Relaxed structures from a DFT study of Sn at the coincidence interface of Mo(110) with two sheets of graphene

They can include metastable forms and reference structures, such as a clean host or a free molecule. Learned potentials proposed many of the starting structures, and made any amorphous part.

A slab (C88Mo96Sn), relaxed in r2SCAN+rVV10 with the first 60 atoms held:
185
Lattice="1.8149 10.2666 0 -9.9819 5.1333 0 0 0 30.06" pbc="T T F"
C -5.473 10.73 9.573
C -4.086 11.024 9.614
C -4.894 8.398 9.722
C -5.863 9.403 9.737
C -6.438 11.729 9.739
C -3.52 8.694 9.757
C -3.122 10.023 9.778
C -3.699 12.345 9.825
C -6.036 13.057 9.795
C -4.665 13.352 9.801
C -5.284 7.086 10
C -2.564 7.698 10.038
C -6.088 4.4 10.061
C -4.325 6.07 10.112
C -2.96 6.374 10.145
C -7.204 9.109 10.107
C -1.772 10.313 10.148
C -7.791 11.437 10.077
C -6.99 14.052 10.092
C -4.173 2.376 10.19
C -4.732 4.732 10.185
C -8.411 5.111 10.191
C -7.046 5.419 10.156
C -6.639 6.76 10.165
C 1.209 7.289 10.248
C -1.184 7.99 10.241
C -8.188 10.099 10.226
C -3.769 3.719 10.337
C -2.386 4.034 10.342
C 0.403 4.657 10.347
C -1.989 5.363 10.343
C -0.193 6.996 10.321
C -8.987 7.451 10.337
C -7.604 7.77 10.289
C -0.783 9.33 10.274
C -1.373 11.651 10.318
C -8.371 13.76 10.276
C -1.795 1.696 10.385
C 0.005 3.324 10.447
C -0.593 5.658 10.414
C -9.383 6.122 10.379
C 0.618 9.624 10.358
C -0.797 0.695 10.466
C -1.396 3.029 10.454
Mo -7.962 4.524 12.526
Mo -5.227 4.489 12.514
Mo -3.43 7.044 12.519
Mo -6.158 7.075 12.505
Mo -7.042 9.609 12.515
Mo -7.939 12.18 12.54
Mo -2.529 12.222 12.537
Mo -1.604 1.899 12.626
Mo -2.489 4.467 12.597
Mo 0.206 4.518 12.61
Mo -8.897 7.095 12.6
Mo -0.707 7.073 12.592
Mo -4.327 9.641 12.594
Mo -1.64 9.649 12.56
Mo 1.114 9.608 12.603
Mo -5.235 12.199 12.588
Sn -4.794 10.393 3.983
C -4.314 9.915 6.401
C -5.311 10.938 6.388
C -4.731 8.581 6.54
C -2.934 10.235 6.525
C -6.692 10.619 6.508
C -4.895 12.273 6.527
C -1.964 9.224 6.612
C -7.663 11.63 6.59
C -7.255 12.961 6.625
C -5.878 13.27 6.639
C 0.952 6.189 6.721
C -0.025 7.196 6.724
C -3.749 7.584 6.667
C -2.372 7.893 6.652
C -6.101 8.286 6.685
C 0.38 8.524 6.724
C -7.086 9.295 6.676
C -0.597 9.531 6.734
C -2.541 11.559 6.687
C -3.526 12.568 6.684
C -8.227 13.963 6.748
C -7.294 4.323 6.809
C -4.148 6.265 6.837
C -1.399 6.891 6.765
C -2.996 1.592 6.883
C -4.945 3.62 6.854
C -5.922 4.63 6.862
C 0.553 4.864 6.863
C -9.643 5.023 6.893
C -8.271 5.329 6.913
C -3.171 5.259 6.939
C -1.798 5.565 6.911
C -5.52 5.958 6.871
C -6.497 6.968 6.853
C -8.446 8.995 6.868
C -0.198 10.856 6.874
C -0.641 0.893 6.978
C -2.595 2.922 7.01
C -3.574 3.928 6.971
C -0.818 4.561 6.981
C -7.869 6.66 6.953
C -8.847 7.665 6.994
C -0.238 2.224 7.053
C -1.222 3.23 7.059
Mo -6.163 3.215 14.708
Mo -3.447 3.212 14.74
Mo -7.05 5.778 14.701
Mo -4.333 5.789 14.697
Mo -2.513 8.336 14.733
Mo 0.204 8.344 14.741
Mo -7.935 8.355 14.732
Mo -5.224 8.353 14.702
Mo -8.848 10.924 14.735
Mo -6.143 10.929 14.714
Mo -3.435 10.903 14.724
Mo -0.723 10.904 14.747
Mo -7.059 13.488 14.734
Mo -0.7 3.216 14.78
Mo -9.772 5.78 14.768
Mo -1.61 5.783 14.761
Mo -1.616 1.932 16.972
Mo -7.956 4.495 16.957
Mo -5.245 4.502 16.955
Mo -2.526 4.503 16.963
Mo 0.214 4.498 16.97
Mo -8.859 7.061 16.963
Mo -6.141 7.063 16.954
Mo -3.431 7.068 16.955
Mo -0.698 7.061 16.969
Mo -7.048 9.631 16.96
Mo -4.335 9.632 16.953
Mo -1.614 9.628 16.967
Mo 1.109 9.633 16.971
Mo -7.957 12.2 16.964
Mo -5.238 12.198 16.955
Mo -2.525 12.2 16.964
Mo -6.149 3.218 19.192
Mo -3.429 3.216 19.193
Mo -0.702 3.215 19.19
Mo -9.775 5.781 19.191
Mo -7.053 5.782 19.192
Mo -4.333 5.782 19.191
Mo -1.611 5.781 19.19
Mo -7.957 8.348 19.193
Mo -5.238 8.347 19.191
Mo -2.519 8.349 19.189
Mo 0.205 8.348 19.196
Mo -8.866 10.914 19.197
Mo -6.144 10.914 19.19
Mo -3.428 10.916 19.191
Mo -0.706 10.916 19.198
Mo -7.052 13.481 19.19
Mo -1.61 1.931 21.426
Mo -7.961 4.5 21.426
Mo -5.24 4.498 21.426
Mo -2.518 4.497 21.426
Mo 0.205 4.499 21.426
Mo -8.869 7.066 21.427
Mo -6.146 7.065 21.425
Mo -3.425 7.063 21.426
Mo -0.703 7.066 21.428
Mo -7.053 9.63 21.426
Mo -4.331 9.631 21.425
Mo -1.61 9.633 21.427
Mo 1.113 9.631 21.428
Mo -7.961 12.197 21.427
Mo -5.24 12.199 21.425
Mo -2.519 12.2 21.426
Mo -6.148 3.216 23.556
Mo -3.425 3.216 23.554
Mo -0.702 3.215 23.555
Mo -9.777 5.782 23.555
Mo -7.055 5.78 23.555
Mo -4.331 5.783 23.555
Mo -1.61 5.781 23.554
Mo -7.961 8.347 23.554
Mo -5.238 8.348 23.556
Mo -2.519 8.35 23.555
Mo 0.205 8.348 23.555
Mo -8.869 10.914 23.554
Mo -6.145 10.914 23.555
Mo -3.426 10.916 23.555
Mo -0.703 10.916 23.554
Mo -7.053 13.481 23.556

A slab (C88Mo96Sn), relaxed in r2SCAN+rVV10 with the first 60 atoms held:
185
Lattice="1.8149 10.2666 0 -9.9819 5.1333 0 0 0 30.06" pbc="T T F"
C -5.473 10.73 9.573
C -4.086 11.024 9.614
C -4.894 8.398 9.722
C -5.863 9.403 9.737
C -6.438 11.729 9.739
C -3.52 8.694 9.757
C -3.122 10.023 9.778
C -3.699 12.345 9.825
C -6.036 13.057 9.795
C -4.665 13.352 9.801
C -5.284 7.086 10
C -2.564 7.698 10.038
C -6.088 4.4 10.061
C -4.325 6.07 10.112
C -2.96 6.374 10.145
C -7.204 9.109 10.107
C -1.772 10.313 10.148
C -7.791 11.437 10.077
C -6.99 14.052 10.092
C -4.173 2.376 10.19
C -4.732 4.732 10.185
C -8.411 5.111 10.191
C -7.046 5.419 10.156
C -6.639 6.76 10.165
C 1.209 7.289 10.248
C -1.184 7.99 10.241
C -8.188 10.099 10.226
C -3.769 3.719 10.337
C -2.386 4.034 10.342
C 0.403 4.657 10.347
C -1.989 5.363 10.343
C -0.193 6.996 10.321
C -8.987 7.451 10.337
C -7.604 7.77 10.289
C -0.783 9.33 10.274
C -1.373 11.651 10.318
C -8.371 13.76 10.276
C -1.795 1.696 10.385
C 0.005 3.324 10.447
C -0.593 5.658 10.414
C -9.383 6.122 10.379
C 0.618 9.624 10.358
C -0.797 0.695 10.466
C -1.396 3.029 10.454
Mo -7.962 4.524 12.526
Mo -5.227 4.489 12.514
Mo -3.43 7.044 12.519
Mo -6.158 7.075 12.505
Mo -7.042 9.609 12.515
Mo -7.939 12.18 12.54
Mo -2.529 12.222 12.537
Mo -1.604 1.899 12.626
Mo -2.489 4.467 12.597
Mo 0.206 4.518 12.61
Mo -8.897 7.095 12.6
Mo -0.707 7.073 12.592
Mo -4.327 9.641 12.594
Mo -1.64 9.649 12.56
Mo 1.114 9.608 12.603
Mo -5.235 12.199 12.588
Sn -2.883 10.847 4.05
C -3.254 10.069 6.437
C -4.642 9.766 6.459
C -5.62 10.776 6.491
C -2.842 11.418 6.526
C -5.214 12.112 6.533
C -5.037 8.44 6.594
C -2.267 9.061 6.575
C -6.986 10.469 6.607
C -3.84 12.423 6.578
C -6.187 13.113 6.65
C -4.053 7.436 6.683
C -2.677 7.737 6.668
C -6.406 8.138 6.728
C -7.386 9.142 6.734
C -0.901 9.374 6.716
C -7.963 11.476 6.673
C -7.561 12.805 6.681
C -5.252 3.473 6.766
C -7.601 4.172 6.781
C -6.23 4.478 6.816
C 0.65 6.035 6.79
C -4.454 6.115 6.826
C -1.701 6.735 6.799
C -0.329 7.039 6.773
C 0.073 8.369 6.756
C 1.447 8.676 6.782
C -0.5 10.703 6.83
C -1.473 11.712 6.772
C -2.898 2.769 6.934
C -3.88 3.776 6.892
C 0.25 4.71 6.911
C -3.477 5.105 6.91
C -8.577 5.174 6.898
C -2.103 5.41 6.922
C -5.827 5.807 6.855
C -8.174 6.505 6.946
C -6.805 6.813 6.861
C -8.751 8.839 6.903
C -8.135 15.135 6.892
C -0.948 0.74 6.957
C -0.545 2.07 7.031
C -1.526 3.075 7.032
C -1.122 4.406 6.995
C -9.153 7.51 6.995
Mo -6.164 3.215 14.708
Mo -3.447 3.212 14.74
Mo -7.05 5.778 14.701
Mo -4.333 5.789 14.698
Mo -2.513 8.336 14.733
Mo 0.204 8.344 14.741
Mo -7.935 8.355 14.732
Mo -5.224 8.353 14.702
Mo -8.848 10.924 14.735
Mo -6.143 10.929 14.714
Mo -3.435 10.903 14.724
Mo -0.723 10.904 14.747
Mo -7.059 13.488 14.734
Mo -0.7 3.216 14.78
Mo -9.772 5.78 14.768
Mo -1.611 5.782 14.761
Mo -1.616 1.932 16.973
Mo -7.956 4.495 16.957
Mo -5.245 4.502 16.955
Mo -2.526 4.503 16.963
Mo 0.214 4.498 16.97
Mo -8.859 7.061 16.963
Mo -6.141 7.063 16.954
Mo -3.431 7.068 16.955
Mo -0.698 7.061 16.969
Mo -7.048 9.631 16.96
Mo -4.335 9.632 16.953
Mo -1.614 9.628 16.967
Mo 1.109 9.633 16.971
Mo -7.958 12.2 16.964
Mo -5.238 12.198 16.955
Mo -2.525 12.2 16.964
Mo -6.149 3.218 19.192
Mo -3.429 3.216 19.193
Mo -0.702 3.215 19.19
Mo -9.775 5.781 19.191
Mo -7.053 5.782 19.192
Mo -4.333 5.782 19.191
Mo -1.611 5.781 19.19
Mo -7.957 8.348 19.193
Mo -5.238 8.346 19.191
Mo -2.519 8.349 19.189
Mo 0.205 8.348 19.196
Mo -8.866 10.914 19.197
Mo -6.144 10.914 19.19
Mo -3.428 10.916 19.191
Mo -0.706 10.916 19.198
Mo -7.053 13.481 19.19
Mo -1.61 1.931 21.426
Mo -7.961 4.5 21.426
Mo -5.241 4.498 21.426
Mo -2.517 4.497 21.426
Mo 0.205 4.499 21.426
Mo -8.869 7.066 21.427
Mo -6.146 7.065 21.425
Mo -3.425 7.063 21.425
Mo -0.703 7.066 21.428
Mo -7.053 9.629 21.426
Mo -4.331 9.631 21.425
Mo -1.61 9.633 21.427
Mo 1.113 9.631 21.428
Mo -7.961 12.197 21.427
Mo -5.24 12.199 21.425
Mo -2.519 12.2 21.426
Mo -6.148 3.216 23.556
Mo -3.425 3.216 23.554
Mo -0.702 3.215 23.555
Mo -9.777 5.782 23.555
Mo -7.055 5.78 23.555
Mo -4.331 5.783 23.555
Mo -1.61 5.781 23.554
Mo -7.961 8.347 23.554
Mo -5.239 8.348 23.556
Mo -2.519 8.35 23.555
Mo 0.205 8.348 23.555
Mo -8.869 10.914 23.554
Mo -6.145 10.914 23.555
Mo -3.426 10.916 23.555
Mo -0.703 10.916 23.554
Mo -7.053 13.481 23.556

A slab (C88Mo96Sn), relaxed in r2SCAN+rVV10 with the first 60 atoms held:
185
Lattice="1.8149 10.2666 0 -9.9819 5.1333 0 0 0 30.06" pbc="T T F"
C -5.473 10.73 9.573
C -4.086 11.024 9.614
C -4.894 8.398 9.722
C -5.863 9.403 9.737
C -6.438 11.729 9.739
C -3.52 8.694 9.757
C -3.122 10.023 9.778
C -3.699 12.345 9.825
C -6.036 13.057 9.795
C -4.665 13.352 9.801
C -5.284 7.086 10
C -2.564 7.698 10.038
C -6.088 4.4 10.061
C -4.325 6.07 10.112
C -2.96 6.374 10.145
C -7.204 9.109 10.107
C -1.772 10.313 10.148
C -7.791 11.437 10.077
C -6.99 14.052 10.092
C -4.173 2.376 10.19
C -4.732 4.732 10.185
C -8.411 5.111 10.191
C -7.046 5.419 10.156
C -6.639 6.76 10.165
C 1.209 7.289 10.248
C -1.184 7.99 10.241
C -8.188 10.099 10.226
C -3.769 3.719 10.337
C -2.386 4.034 10.342
C 0.403 4.657 10.347
C -1.989 5.363 10.343
C -0.193 6.996 10.321
C -8.987 7.451 10.337
C -7.604 7.77 10.289
C -0.783 9.33 10.274
C -1.373 11.651 10.318
C -8.371 13.76 10.276
C -1.795 1.696 10.385
C 0.005 3.324 10.447
C -0.593 5.658 10.414
C -9.383 6.122 10.379
C 0.618 9.624 10.358
C -0.797 0.695 10.466
C -1.396 3.029 10.454
Mo -7.962 4.524 12.526
Mo -5.227 4.489 12.514
Mo -3.43 7.044 12.519
Mo -6.158 7.075 12.505
Mo -7.042 9.609 12.515
Mo -7.939 12.18 12.54
Mo -2.529 12.222 12.537
Mo -1.604 1.899 12.626
Mo -2.489 4.467 12.597
Mo 0.206 4.518 12.61
Mo -8.897 7.095 12.6
Mo -0.707 7.073 12.592
Mo -4.327 9.641 12.594
Mo -1.64 9.649 12.56
Mo 1.114 9.608 12.603
Mo -5.235 12.199 12.588
Sn -7.262 4.586 4.226
C -4.524 9.494 6.525
C -4.119 10.825 6.493
C -6.478 11.525 6.527
C -5.101 11.828 6.489
C -7.499 3.897 6.638
C -3.543 8.491 6.615
C -2.171 8.798 6.64
C -5.898 9.19 6.603
C -6.881 10.198 6.613
C -2.746 11.133 6.605
C -7.461 12.53 6.609
C -4.691 13.157 6.574
C -5.137 3.196 6.746
C 1.153 7.092 6.706
C -1.196 7.792 6.731
C 0.175 8.098 6.725
C -1.77 10.129 6.66
C -7.066 13.861 6.659
C -4.163 2.192 6.762
C -7.092 5.237 6.758
C -5.71 5.535 6.816
C 0.753 5.765 6.813
C -1.597 6.466 6.846
C -5.314 6.865 6.789
C -3.943 7.167 6.751
C -6.297 7.869 6.754
C 0.576 9.428 6.78
C -8.247 9.896 6.798
C -0.402 10.434 6.803
C -8.037 14.866 6.817
C -1.817 1.492 6.945
C -2.796 2.496 6.938
C -4.738 4.523 6.869
C -0.617 5.462 6.927
C -9.448 5.927 6.947
C -8.078 6.24 6.897
C -2.968 6.163 6.867
C -7.668 7.567 6.897
C -8.646 8.572 6.943
C -0.442 1.797 7.026
C -0.037 3.13 7.042
C -2.393 3.826 7.014
C -1.019 4.134 7.032
C -3.371 4.833 6.951
Mo -6.164 3.215 14.708
Mo -3.447 3.212 14.74
Mo -7.05 5.778 14.701
Mo -4.333 5.789 14.698
Mo -2.513 8.336 14.732
Mo 0.204 8.344 14.741
Mo -7.935 8.355 14.732
Mo -5.224 8.352 14.702
Mo -8.848 10.924 14.735
Mo -6.142 10.929 14.714
Mo -3.435 10.903 14.725
Mo -0.723 10.903 14.747
Mo -7.059 13.487 14.734
Mo -0.7 3.216 14.78
Mo -9.772 5.78 14.768
Mo -1.611 5.782 14.76
Mo -1.616 1.932 16.973
Mo -7.956 4.495 16.957
Mo -5.245 4.502 16.955
Mo -2.526 4.503 16.963
Mo 0.214 4.497 16.97
Mo -8.859 7.061 16.963
Mo -6.141 7.063 16.954
Mo -3.431 7.068 16.955
Mo -0.698 7.061 16.969
Mo -7.048 9.631 16.96
Mo -4.335 9.632 16.953
Mo -1.614 9.628 16.967
Mo 1.109 9.633 16.971
Mo -7.957 12.2 16.964
Mo -5.238 12.198 16.955
Mo -2.525 12.2 16.964
Mo -6.149 3.217 19.192
Mo -3.429 3.216 19.193
Mo -0.702 3.215 19.19
Mo -9.775 5.781 19.191
Mo -7.053 5.782 19.192
Mo -4.333 5.781 19.191
Mo -1.611 5.781 19.19
Mo -7.957 8.348 19.193
Mo -5.238 8.346 19.191
Mo -2.519 8.349 19.189
Mo 0.205 8.348 19.197
Mo -8.866 10.914 19.197
Mo -6.144 10.914 19.19
Mo -3.428 10.916 19.191
Mo -0.706 10.915 19.198
Mo -7.052 13.481 19.19
Mo -1.61 1.931 21.426
Mo -7.961 4.5 21.426
Mo -5.241 4.498 21.426
Mo -2.518 4.497 21.427
Mo 0.205 4.499 21.426
Mo -8.869 7.066 21.427
Mo -6.146 7.065 21.425
Mo -3.425 7.063 21.426
Mo -0.703 7.066 21.428
Mo -7.053 9.629 21.426
Mo -4.331 9.631 21.425
Mo -1.61 9.632 21.427
Mo 1.114 9.63 21.428
Mo -7.961 12.197 21.427
Mo -5.24 12.199 21.425
Mo -2.519 12.2 21.426
Mo -6.148 3.216 23.556
Mo -3.425 3.216 23.554
Mo -0.702 3.215 23.555
Mo -9.777 5.782 23.555
Mo -7.055 5.78 23.556
Mo -4.331 5.783 23.555
Mo -1.61 5.781 23.555
Mo -7.961 8.347 23.554
Mo -5.239 8.348 23.556
Mo -2.519 8.349 23.556
Mo 0.205 8.348 23.555
Mo -8.869 10.913 23.554
Mo -6.145 10.914 23.555
Mo -3.426 10.915 23.555
Mo -0.703 10.916 23.554
Mo -7.053 13.48 23.556

A slab (C88Mo96Sn), relaxed in r2SCAN+rVV10 with the first 60 atoms held:
185
Lattice="1.8149 10.2666 0 -9.9819 5.1333 0 0 0 30.06" pbc="T T F"
C -5.473 10.73 9.573
C -4.086 11.024 9.614
C -4.894 8.398 9.722
C -5.863 9.403 9.737
C -6.438 11.729 9.739
C -3.52 8.694 9.757
C -3.122 10.023 9.778
C -3.699 12.345 9.825
C -6.036 13.057 9.795
C -4.665 13.352 9.801
C -5.284 7.086 10
C -2.564 7.698 10.038
C -6.088 4.4 10.061
C -4.325 6.07 10.112
C -2.96 6.374 10.145
C -7.204 9.109 10.107
C -1.772 10.313 10.148
C -7.791 11.437 10.077
C -6.99 14.052 10.092
C -4.173 2.376 10.19
C -4.732 4.732 10.185
C -8.411 5.111 10.191
C -7.046 5.419 10.156
C -6.639 6.76 10.165
C 1.209 7.289 10.248
C -1.184 7.99 10.241
C -8.188 10.099 10.226
C -3.769 3.719 10.337
C -2.386 4.034 10.342
C 0.403 4.657 10.347
C -1.989 5.363 10.343
C -0.193 6.996 10.321
C -8.987 7.451 10.337
C -7.604 7.77 10.289
C -0.783 9.33 10.274
C -1.373 11.651 10.318
C -8.371 13.76 10.276
C -1.795 1.696 10.385
C 0.005 3.324 10.447
C -0.593 5.658 10.414
C -9.383 6.122 10.379
C 0.618 9.624 10.358
C -0.797 0.695 10.466
C -1.396 3.029 10.454
Mo -7.962 4.524 12.526
Mo -5.227 4.489 12.514
Mo -3.43 7.044 12.519
Mo -6.158 7.075 12.505
Mo -7.042 9.609 12.515
Mo -7.939 12.18 12.54
Mo -2.529 12.222 12.537
Mo -1.604 1.899 12.626
Mo -2.489 4.467 12.597
Mo 0.206 4.518 12.61
Mo -8.897 7.095 12.6
Mo -0.707 7.073 12.592
Mo -4.327 9.641 12.594
Mo -1.64 9.649 12.56
Mo 1.114 9.608 12.603
Mo -5.235 12.199 12.588
Sn -7.824 10.327 4.101
C -3.617 8.879 6.545
C -5.967 9.568 6.495
C -4.594 9.884 6.461
C -6.95 10.587 6.463
C -4.193 11.22 6.495
C -6.547 11.931 6.517
C -5.173 12.229 6.543
C -2.245 9.189 6.612
C -8.336 10.272 6.612
C -2.824 11.523 6.636
C 0.67 6.16 6.674
C -1.673 6.856 6.744
C -5.392 7.25 6.749
C 1.079 7.487 6.69
C -4.021 7.553 6.664
C -1.27 8.184 6.687
C -6.37 8.251 6.698
C 0.103 8.489 6.746
C -1.844 10.518 6.683
C -7.525 12.929 6.671
C -4.774 13.551 6.71
C -4.239 2.581 6.792
C -5.218 3.588 6.799
C -7.566 4.287 6.826
C -0.697 5.85 6.795
C -3.045 6.551 6.772
C -8.727 8.944 6.83
C -7.125 14.247 6.817
C -2.872 2.886 6.934
C -2.467 4.218 6.947
C -1.094 4.522 6.922
C -4.816 4.916 6.873
C -3.444 5.224 6.881
C -7.164 5.613 6.919
C -5.793 5.923 6.868
C -7.741 7.946 6.869
C 0.504 9.816 6.853
C -0.478 10.82 6.855
C -8.105 15.252 6.929
C -1.892 1.88 6.972
C -0.517 2.185 7.037
C -0.113 3.515 6.973
C -9.518 6.312 7.018
C -8.142 6.622 6.98
Mo -6.164 3.215 14.708
Mo -3.447 3.212 14.74
Mo -7.05 5.778 14.701
Mo -4.333 5.789 14.698
Mo -2.513 8.336 14.732
Mo 0.204 8.344 14.741
Mo -7.935 8.356 14.732
Mo -5.224 8.353 14.702
Mo -8.848 10.924 14.735
Mo -6.143 10.929 14.714
Mo -3.435 10.903 14.724
Mo -0.723 10.903 14.747
Mo -7.06 13.487 14.734
Mo -0.7 3.216 14.78
Mo -9.772 5.779 14.768
Mo -1.611 5.782 14.76
Mo -1.616 1.932 16.972
Mo -7.956 4.495 16.957
Mo -5.246 4.502 16.955
Mo -2.527 4.503 16.963
Mo 0.214 4.497 16.97
Mo -8.859 7.061 16.963
Mo -6.141 7.063 16.954
Mo -3.431 7.068 16.955
Mo -0.698 7.061 16.969
Mo -7.048 9.631 16.96
Mo -4.335 9.632 16.953
Mo -1.615 9.628 16.967
Mo 1.109 9.633 16.971
Mo -7.958 12.2 16.964
Mo -5.238 12.198 16.955
Mo -2.525 12.2 16.964
Mo -6.149 3.217 19.192
Mo -3.429 3.216 19.193
Mo -0.702 3.215 19.19
Mo -9.775 5.781 19.191
Mo -7.053 5.782 19.192
Mo -4.333 5.782 19.191
Mo -1.611 5.781 19.19
Mo -7.957 8.348 19.193
Mo -5.238 8.346 19.191
Mo -2.519 8.349 19.189
Mo 0.205 8.348 19.196
Mo -8.866 10.914 19.197
Mo -6.144 10.914 19.19
Mo -3.428 10.916 19.191
Mo -0.706 10.915 19.198
Mo -7.053 13.481 19.19
Mo -1.61 1.931 21.426
Mo -7.962 4.5 21.426
Mo -5.241 4.498 21.426
Mo -2.518 4.497 21.426
Mo 0.205 4.499 21.426
Mo -8.869 7.066 21.427
Mo -6.146 7.065 21.425
Mo -3.425 7.063 21.425
Mo -0.703 7.066 21.427
Mo -7.053 9.629 21.426
Mo -4.331 9.631 21.425
Mo -1.611 9.633 21.427
Mo 1.113 9.63 21.428
Mo -7.961 12.197 21.427
Mo -5.24 12.199 21.425
Mo -2.519 12.2 21.426
Mo -6.148 3.216 23.556
Mo -3.425 3.216 23.554
Mo -0.702 3.215 23.555
Mo -9.777 5.782 23.555
Mo -7.055 5.78 23.555
Mo -4.331 5.783 23.555
Mo -1.61 5.781 23.554
Mo -7.961 8.347 23.554
Mo -5.239 8.348 23.556
Mo -2.519 8.349 23.555
Mo 0.205 8.348 23.555
Mo -8.869 10.913 23.554
Mo -6.145 10.914 23.555
Mo -3.426 10.915 23.555
Mo -0.703 10.916 23.554
Mo -7.053 13.48 23.556

A slab (C88Mo96), relaxed in r2SCAN+rVV10 with the first 60 atoms held:
184
Lattice="1.8149 10.2666 0 -9.9819 5.1333 0 0 0 30.06" pbc="T T F"
C -5.473 10.73 9.573
C -4.086 11.024 9.614
C -4.894 8.398 9.722
C -5.863 9.403 9.737
C -6.438 11.729 9.739
C -3.52 8.694 9.757
C -3.122 10.023 9.778
C -3.699 12.345 9.825
C -6.036 13.057 9.795
C -4.665 13.352 9.801
C -5.284 7.086 10
C -2.564 7.698 10.038
C -6.088 4.4 10.061
C -4.325 6.07 10.112
C -2.96 6.374 10.145
C -7.204 9.109 10.107
C -1.772 10.313 10.148
C -7.791 11.437 10.077
C -6.99 14.052 10.092
C -4.173 2.376 10.19
C -4.732 4.732 10.185
C -8.411 5.111 10.191
C -7.046 5.419 10.156
C -6.639 6.76 10.165
C 1.209 7.289 10.248
C -1.184 7.99 10.241
C -8.188 10.099 10.226
C -3.769 3.719 10.337
C -2.386 4.034 10.342
C 0.403 4.657 10.347
C -1.989 5.363 10.343
C -0.193 6.996 10.321
C -8.987 7.451 10.337
C -7.604 7.77 10.289
C -0.783 9.33 10.274
C -1.373 11.651 10.318
C -8.371 13.76 10.276
C -1.795 1.696 10.385
C 0.005 3.324 10.447
C -0.593 5.658 10.414
C -9.383 6.122 10.379
C 0.618 9.624 10.358
C -0.797 0.695 10.466
C -1.396 3.029 10.454
Mo -7.962 4.524 12.526
Mo -5.227 4.489 12.514
Mo -3.43 7.044 12.519
Mo -6.158 7.075 12.505
Mo -7.042 9.609 12.515
Mo -7.939 12.18 12.54
Mo -2.529 12.222 12.537
Mo -1.604 1.899 12.626
Mo -2.489 4.467 12.597
Mo 0.206 4.518 12.61
Mo -8.897 7.095 12.6
Mo -0.707 7.073 12.592
Mo -4.327 9.641 12.594
Mo -1.64 9.649 12.56
Mo 1.114 9.608 12.603
Mo -5.235 12.199 12.588
C -4.644 9.729 6.493
C -4.24 11.061 6.487
C -6.596 11.76 6.541
C -5.221 12.068 6.518
C -3.665 8.723 6.564
C -2.291 9.031 6.603
C -6.018 9.423 6.57
C -6.999 10.429 6.589
C -1.889 10.361 6.637
C -2.867 11.367 6.593
C -7.573 12.765 6.635
C -4.82 13.393 6.643
C -4.283 2.425 6.736
C -5.263 3.431 6.739
C -7.613 4.13 6.742
C -5.438 7.093 6.748
C 1.037 7.325 6.695
C -4.065 7.398 6.686
C -1.314 8.025 6.693
C -6.417 8.099 6.719
C 0.059 8.332 6.714
C -7.171 14.092 6.727
C -4.862 4.757 6.833
C -7.211 5.457 6.845
C -5.839 5.766 6.826
C 0.636 5.997 6.768
C -3.089 6.394 6.796
C -1.715 6.698 6.783
C 0.46 9.66 6.774
C -8.366 10.125 6.751
C -0.52 10.666 6.781
C -8.149 15.096 6.832
C -1.935 1.724 6.905
C -2.915 2.73 6.888
C -2.513 4.059 6.944
C -3.49 5.066 6.88
C -0.736 5.694 6.861
C -9.562 6.157 6.937
C -8.188 6.464 6.914
C -7.785 7.794 6.863
C -8.765 8.8 6.887
C -0.561 2.03 6.982
C -0.156 3.361 6.983
C -1.138 4.367 6.96
Mo -6.163 3.215 14.708
Mo -3.447 3.212 14.74
Mo -7.05 5.778 14.701
Mo -4.333 5.789 14.698
Mo -2.513 8.336 14.733
Mo 0.204 8.344 14.741
Mo -7.935 8.356 14.732
Mo -5.223 8.352 14.702
Mo -8.848 10.924 14.735
Mo -6.142 10.929 14.714
Mo -3.435 10.903 14.725
Mo -0.723 10.903 14.747
Mo -7.059 13.487 14.734
Mo -0.7 3.216 14.78
Mo -9.772 5.779 14.768
Mo -1.61 5.782 14.761
Mo -1.616 1.932 16.973
Mo -7.955 4.495 16.957
Mo -5.245 4.502 16.956
Mo -2.526 4.503 16.963
Mo 0.214 4.498 16.97
Mo -8.858 7.061 16.963
Mo -6.141 7.063 16.954
Mo -3.43 7.069 16.955
Mo -0.697 7.061 16.969
Mo -7.047 9.631 16.96
Mo -4.334 9.632 16.953
Mo -1.614 9.628 16.967
Mo 1.11 9.633 16.971
Mo -7.957 12.2 16.964
Mo -5.237 12.198 16.955
Mo -2.524 12.2 16.964
Mo -6.148 3.218 19.192
Mo -3.428 3.216 19.193
Mo -0.701 3.215 19.19
Mo -9.774 5.782 19.191
Mo -7.052 5.782 19.192
Mo -4.332 5.782 19.192
Mo -1.61 5.782 19.19
Mo -7.956 8.348 19.193
Mo -5.237 8.347 19.191
Mo -2.518 8.349 19.189
Mo 0.206 8.348 19.197
Mo -8.865 10.914 19.197
Mo -6.143 10.914 19.191
Mo -3.427 10.916 19.191
Mo -0.705 10.916 19.198
Mo -7.051 13.481 19.19
Mo -1.608 1.932 21.426
Mo -7.96 4.501 21.426
Mo -5.239 4.499 21.426
Mo -2.516 4.498 21.427
Mo 0.207 4.499 21.426
Mo -8.868 7.066 21.427
Mo -6.144 7.065 21.425
Mo -3.424 7.064 21.426
Mo -0.702 7.066 21.428
Mo -7.052 9.63 21.426
Mo -4.33 9.632 21.425
Mo -1.609 9.633 21.427
Mo 1.115 9.631 21.428
Mo -7.96 12.198 21.427
Mo -5.239 12.199 21.425
Mo -2.517 12.201 21.426
Mo -6.146 3.216 23.556
Mo -3.423 3.217 23.554
Mo -0.701 3.215 23.555
Mo -9.776 5.782 23.555
Mo -7.054 5.781 23.556
Mo -4.329 5.784 23.555
Mo -1.608 5.782 23.555
Mo -7.959 8.348 23.554
Mo -5.237 8.348 23.556
Mo 0.207 8.349 23.555
Mo -2.517 8.35 23.556
Mo -8.867 10.914 23.554
Mo -6.144 10.915 23.555
Mo -3.425 10.916 23.555
Mo -0.701 10.917 23.554
Mo -7.051 13.481 23.556
